We ran r²SCAN+rVV10 on Ta2RuCoSi2 [R-3m] and found that its formation energy is -0.1 eV per atom. We ran PBEsol on CaCu2Pd2Zn2 [Imm2] and found that its formation energy is -0.4 eV per atom.